With LDA+U+SOC, we obtain for NiO [No. 139] a calculated band gap of 1.90 eV. Experimentally, NiO (rocksalt, Fm-3m) has a band gap of 4.2 eV.
With PBEsol, we obtain for a (10-10) slab of In2Sn7 [No. 162] (9.8 Å thick) a calculated band gap of 0.00 eV.